Simulation summary

When an O dangling bond (backed by two Hf) with F in place of the O near the interface of amorphous HfO2 on monolayer MoS2 (1.4 angstroms inside the HfO2 (amorphous) from interface 2) is calculated with r²SCAN+rVV10 (remark: one site in one model; shallow levels aren't counted), the lowest-energy charge state throughout the monolayer MoS2 gap is 0.00 e.
When B_i diffusion in TaN (P-62m, no. 189) (B on the N site with that atom kicked out in the ground state, along the fastest diffusion direction, [001], B2H6 and H2 at 1 bar each, assuming a dilute solution and no compound formation) is calculated with PBEsol + harmonic transition-state theory on rescaled r²SCAN geometries and vibrations (remark: not checked against measurements; one saddle of the network is mostly a move of host atoms, with an assumed prefactor), the base-10 logarithm of the permeability in atoms per meter per second at 100 °C is -55.4, the base-10 logarithm of the permeability in atoms per meter per second at 400 °C is -18.3 and the base-10 logarithm of the permeability in atoms per meter per second at 800 °C is -0.9.
When Ru on the Al site at the coincidence interface between RhAl(110) and O-terminated α-quartz SiO2(0001) (substitutional solute on the Al sublattice at 0.8 Å from the interfacial plane, 1.25 nm² per solute, 10:6 supercell matching, rotation 0°, in-plane strain in SiO2 of 0.9% and -1.1%) is calculated with r²SCAN (remark: not checked against measurements; an idealized interface, with no sites tried inside the SiO2; the partner has distorted), the segregation energy from substitutional solution in the RhAl bulk (negative when the solute is bound) is -0.21 eV.
When Tc on Sn's site in rutile SnO2 (P42/mnm) (charge +2, spin 1/2, about D2h symmetry, nucleus: Sn with 6 O at 2.04 to 2.17 Å, 3.76 Å from the atom with the most spin, mean of 4 alike) is calculated with DD-PBE0 on HSE06 geometries, the Voronoi atomic spin population ρ is 0.003 electrons.
We ran PBEsol on HSE06 geometries on Ga replacing Al complexed with interstitial Cu (Ga_Al–Cu_i) in alpha-Al2O3 (charge +2, spin 1/2, about C1 symmetry, nucleus: O with 4 Al at 1.89 to 2.10 Å and 1 Cu at 2.00 Å, 2.0 Å from the atom with the most spin) and found that its isotropic ¹⁷O HFCC is -14.3 MHz, its ¹⁷O anisotropic HFCC A_aniso (A∥ = A_iso + 2A_aniso) is -10.2 MHz, its ¹⁷O quadrupole coupling constant is 1.88 MHz and its Voronoi atomic spin population ρ is 0.054 electrons.
We ran rev-vdW-DF2 on single O atom adsorbed on Rh(111) with 1.3 preadsorbed hexafluoroacetylacetonate ligands per nm² (1.57 nm² cell, hfac: hexafluoroacetylacetonate) (remark: this method missed its lab check on clean surfaces) and found that its formation energy with H2O(g) and H2(g) as reference states is 0.26 eV.
We ran ωB97M-V/SMD//B3LYP-D4 on aqueous scission of the Si-Si bond in Si(OH)2-Si by water, assisted by NH3, on the edge of a 10-atom silicon cage terminated with H, a cluster model of Si (100) (3 added explicit waters, c(etchant) = 1 mol/L, along the associative path) (remark: this method missed its lab check) and found that its relative Gibbs energy of the pre-reactive complex (25 °C, separated reactants as zero) is 9.9 kJ/mol, its activation free energy ΔG‡ from the isolated reactants to TS1 at 25 °C (H transfer with formation of the Si-O bond) is 46.8 kJ/mol, its G(first intermediate, adduct) − G(separated reactants) at 25 °C is 33.1 kJ/mol, its free energy of the second transition state (Si–Si bond breaking) with respect to the isolated reactants at 25 °C is 35.5 kJ/mol, its ΔG(separated reactants → Int2) at 25 °C, with the bond cleaved and a new substituent on the central atom is 3.8 kJ/mol and its free energy of the H-transfer transition state TS3 relative to the isolated reactants at 25 °C is 20.6 kJ/mol.
We ran r²SCAN on substitutional B complexed with substitutional N (BGe–NGe) in diamond-cubic Ge (Fd-3m, no. 227) (total spin moment of 2 μB in the -2 charge state and 1 μB in the -3 charge state) (remark: one charge is never the lowest (negative U); the spin is unsure; a lower electronic state was found; it has rearranged away from the named sites; the pair isn't bound at some charges; one charge would lose its carrier to a band; from an extrapolated curve; such values missed their lab check) and found that its Franck–Condon energy E_FC in final charge state -3, from the ground-state geometry of initial charge state -2 is 0.07 eV and its S (q = -3, from the q = -2 geometry) is 5.5.
We ran RPBE//rev-vdW-DF2 on the reaction Ti(C6H6)2* → Ti(cyclo[CCHCHCHCHCH])(C6H6)* + H* on Si-terminated C54-TiSi2(111) precovered with 13.2 H per nm² (cell cross-section 1.82 nm^2) (remark: the surface itself rearranges; the layer rearranges into a lower form than its reference; the layer has a lower arrangement that the search missed; counts from the reactant's rearranged layer; the search may have missed a lower arrangement of the layer; may include a further rebuilding of the surface; the reactant is unbound in this method, so this means little) and found that its forward activation barrier from the adsorbed reactant is 1.30 eV.
We ran PBEsol on HSE06 geometries on Ga on Si's site next to interstitial Cu in alpha-quartz SiO2 (P3221) (charge -1, spin 1/2, about C1 symmetry, nucleus: Si with 4 O at 1.64 to 1.72 Å and 1 Cu at 2.34 Å, 2.34 Å from the atom with the most spin) (remark: this charge is never the stable one; the isotropic part lacks core polarization) and found that its A_iso(²⁹Si) is -231 MHz and its ²⁹Si dipolar hyperfine coupling T (A∥ = a_iso + 2T) is -15.4 MHz.
We ran TASK on interstitial F near the interface of amorphous Al2O3 on amorphous InGaZn4O7 (0.1 Å into the amorphous Al2O3 from interface 1, bonded to 1 Al + 1 Zn at charge +1, bonded to 2 Al at charge -1) (remark: one site in one model; one charge is only metastable; the glass itself may hold the carrier; includes a wider rearrangement of the stack; the defect moves or rebonds away from this site; not converged with the cell's size; the same calculation in HSE06 missed its lab check) and found that its (0/-1) charge transition level above the VBM of amorphous InGaZn4O7 is -0.36 eV.
We ran harmonic transition-state theory on r²SCAN+rVV10//rev-vdW-DF2 on the reaction HF* → F* + H* on Al-terminated Al3Ta(110) precovered with 17.2 F per nm² (1.4 nm² cell) (remark: the same calculation in rev-vdW-DF2 missed its lab check on clean surfaces' barriers; the surface itself rearranges; the layer rearranges into a lower form than its reference; the layer has a lower arrangement that the search missed; counts from the reactant's rearranged layer; the top may be too high, as its layer is in a higher form than the reactant's; may include a further rebuilding of the surface; the layer is metastable) and found that its log10 of the rate constant of the forward reaction in s⁻¹ at 200 °C is -0.2, its log10 of the rate constant of the forward reaction in s⁻¹ at 300 °C is 2.1, its log10 of the rate constant of the forward reaction in s⁻¹ at 400 °C is 3.8 and its log10 of the reverse rate constant in s⁻¹ at 300 °C, per site at unit coverages is -8.4.
When Si on Ga's site with added H near the interface of Al2O3 on Al0.25Ga0.75N(0001) (3.4 Å deep in Al0.25Ga0.75N, interface 1, Ga-face (0001) Al0.25Ga0.75N/Al2O3) is calculated with r²SCAN (remark: one site in one model; the passivant doesn't stay bonded at the defect; this method missed its lab check), the N–H bond length in charge state +2 is 1.014 Å, the N-H stretch harmonic vibrational frequency in the +2 charge state is 3486 cm^-1, the anharmonic N-H stretch vibration wavenumber, q = +2 is 3334 cm^-1, the N-D stretch frequency in the harmonic approximation, charge state +2 is 2547 cm^-1 and the anharmonically corrected N-D stretch wavenumber for charge state +2 is 2465 cm^-1.
We ran HSE06 ΔSCF on a Si atom (bonded to 1 O at 1.62 Å and 3 N at 1.72 to 1.79 Å; bonded to the added O; 3.1 Å into the amorphous Si3N4 from the interface) at interstitial O (charge 0; 2.4 Å into the amorphous Si3N4 from the interface) in a stack of SiO2/Si3N4 (remark: atoms' shifts narrowly missed their lab check; one small model of the interface; atoms move off their sites; the frozen core made Si's shifts 12% too large in test molecules) and found that its Si 2p chemical shift relative to the same atom in the absence of the defect is 0.27 eV.
We ran r²SCAN+rVV10 on a shorted capacitor of monoclinic (P21/c) HfO2 (001) between O-ended IrO2(100) electrodes (8 cation planes thick, clamped to the polar phase's lattice, twofold axis a along the polar phase's long axis, rutile IrO2 strained to fit the film, abrupt single-domain model, at the wider of its two interfaces) (remark: not checked against measurements; the electrode is strained by up to 5.1%; an electrode reconstructed; the film reconstructed here) and found that its Hf(film)–Ir(electrode) contacts per unit interface area is 14.0 per nm², its shortest distance from a film hafnium atom to an electrode iridium atom is 2.76 Å and its mean separation of film Hf and electrode Ir atoms in contact across the interface is 3.34 Å.
We ran ωB97X-D3(BJ) on the prereaction complex for the ligand exchange TaH2F3(g) + SiH4(g) → TaH3F2(g) + SiH3F(g) (spin multiplicity 1) and found that its r(Ta–F) of the scissile bond is 1.88 Å, its MBO(Ta–F) for the bond broken during the reaction is 1.06, its r(Si–H) of the scissile bond is 1.54 Å, its MBO(Si–H) for the bond broken during the reaction is 0.65, its separation of the tantalum and hydrogen atoms between which the reaction forms a bond is 2.02 Å and its MBO(Ta–H) for the bond formed during the reaction is 0.27.